DFT results

## sodium cobalt fluoride Na2CoF4 (Pbam)
r2SCAN+U results
density: 3.57 g/cm³
energy above competing phases: -5 meV/atom

## mercury palladium iodide Hg2PdI6 (P-1)
optB86b-vdW results
density: 6.33 g/cm³

## strontium iron arsenide Sr2FeAs2 (Ibam)
r2SCAN+rVV10 results
density: 4.83 g/cm³
cohesive energy: 3.99 eV/atom

## GdAc2O4Cl (P4/mmm)
r2SCAN+rVV10 results
density: 7.65 g/cm³
energy above competing phases: 140 meV/atom
cohesive energy: 6.61 eV/atom

## intermetallic Ti3ZnGa2Al4 (Cmmm)
DFT-r2SCAN results
density: 4.97 g/cm³
energy above competing phases: 8 meV/atom
cohesive energy: 4.01 eV/atom
states at Fermi level: 0.37 per eV per atom

## lithium copper hafnium selenide Li2Cu2HfSe4 (P-42m)
DFT-PBE results
density: 5.04 g/cm³
energy above competing phases: 54 meV/atom
cohesive energy: 3.87 eV/atom

## magnesium selenide MgSe (P4_2/mnm)
DFT-r2SCAN results
density: 3.13 g/cm³
energy above competing phases: 30 meV/atom
cohesive energy: 3.56 eV/atom
expt.: MgSe (phase not stated): density 4.21 g/cm³, cohesive energy 662 kJ/mol (heats of formation)

## Mn2SiO4 (P-42m)
DFT-r2SCAN results
density: 3.67 g/cm³
energy above competing phases: 70 meV/atom
cohesive energy: 5.56 eV/atom
expt.: Mn2SiO4 (tephroite, Pnma): density 4.1 g/cm³

## ilmenite NaSbO3 (R-3)
optB86b-vdW results
density: 4.84 g/cm³
energy above competing phases: -85 meV/atom
expt.: density 4.82 g/cm³ (brizziite, specific gravity)

## Cu(OH)F (P2_1/c)
DFT-r2SCAN results
density: 4.22 g/cm³
energy above competing phases: -16 meV/atom
cohesive energy: 3.80 eV/atom

## stannite Cu2HgSiTe4 (I-42m)
r2SCAN+rVV10 results
density: 6.53 g/cm³
energy above competing phases: 0 meV/atom
cohesive energy: 3.11 eV/atom
expt.: density 6.5416 g/cm³ (tetragonal, calculated from X-ray cell)

## SnH4 (I-43m)
rev-vdW-DF2 results
density: 2.37 g/cm³
energy above competing phases: 279 meV/atom

## PtIn6Ge2O9 (Fm-3m)
DFT-r2SCAN results
density: 7.56 g/cm³
energy above competing phases: -27 meV/atom
cohesive energy: 4.59 eV/atom

## calcium beryllium fluoride CaBeF4 (Cmcm)
DFT-PBE results
density: 2.77 g/cm³
energy above competing phases: 14 meV/atom
cohesive energy: 5.31 eV/atom

## sodium silver zirconium fluoride NaAgZr2F11 (P-1)
DFT-r2SCAN results
density: 3.78 g/cm³
energy above competing phases: 27 meV/atom
cohesive energy: 5.03 eV/atom

## B2 TiNi (Pm-3m)
DFT-r2SCAN results
density: 6.63 g/cm³
energy above competing phases: 71 meV/atom
cohesive energy: 5.00 eV/atom
states at Fermi level: 1.23 per eV per atom
expt.: density 6.45 g/cm³ (austenite)

## silver iron vanadium oxide AgFe2VO6 (C2)
DFT-PBE results
density: 3.55 g/cm³
energy above competing phases: 11 meV/atom
cohesive energy: 5.12 eV/atom

## EuGa2O(BO3)2 (C2)
DFT-r2SCAN results
density: 4.15 g/cm³
energy above competing phases: 58 meV/atom
cohesive energy: 5.85 eV/atom
states at Fermi level: 0.10 per eV per atom

## rubidium gold bromide RbAuBr2 (I4/mcm)
DFT-r2SCAN results
density: 5.22 g/cm³
energy above competing phases: 24 meV/atom
cohesive energy: 2.80 eV/atom

## cesium nickel oxide Cs2NiO3 (Cmcm)
r2SCAN+U results
density: 5.43 g/cm³
energy above competing phases: 127 meV/atom

## tungsten chromium phosphide WCrP2 (P6_3/mmc)
DFT-r2SCAN results
density: 8.59 g/cm³
energy above competing phases: -15 meV/atom
cohesive energy: 5.07 eV/atom
states at Fermi level: 0.30 per eV per atom

## Be11C4N2 (P-4m2)
r2SCAN+rVV10 results
density: 2.53 g/cm³
energy above competing phases: 62 meV/atom
cohesive energy: 5.41 eV/atom

## double perovskite Cs2NaYF6
r2SCAN+rVV10 results
density: 4.56 g/cm³
energy above competing phases: -28 meV/atom
cohesive energy: 4.89 eV/atom

## platinum rhodium oxide PtRh2O4 (P4_2/mmc)
DFT-r2SCAN results
density: 9.03 g/cm³
energy above competing phases: 153 meV/atom
cohesive energy: 4.66 eV/atom
states at Fermi level: 0.68 per eV per atom

## TbCuZn (Imm2)
DFT-PBE results
density: 8.34 g/cm³
states at Fermi level: 0.76 per eV per atom

## PdGeF8 (C2)
DFT-r2SCAN results
density: 4.69 g/cm³
energy above competing phases: 26 meV/atom
cohesive energy: 3.42 eV/atom

## intermetallic BaSrCaZn3 (Amm2)
DFT-r2SCAN results
density: 3.97 g/cm³
energy above competing phases: 41 meV/atom
cohesive energy: 1.91 eV/atom
states at Fermi level: 0.89 per eV per atom

## U3P2Te2 (I2_13)
DFT-PBE results
density: 10.18 g/cm³
energy above competing phases: 160 meV/atom
cohesive energy: 5.07 eV/atom
states at Fermi level: 1.57 per eV per atom

## mercury aluminum chloride Hg7Al2Cl8 (P-1)
r2SCAN+D4 results
density: 6.20 g/cm³
energy above competing phases: 6 meV/atom

## samarium rhenium boride SmReB2 (Pnma)
DFT-r2SCAN results
density: 11.35 g/cm³
energy above competing phases: 31 meV/atom
states at Fermi level: 0.11 per eV per atom

## ScWO3 (R3c)
r2SCAN+U results
density: 7.71 g/cm³
energy above competing phases: 171 meV/atom

## Fe4Pt9Au3 (P4/mmm)
DFT-r2SCAN results
density: 17.66 g/cm³
energy above competing phases: 47 meV/atom
cohesive energy: 5.21 eV/atom
states at Fermi level: 0.54 per eV per atom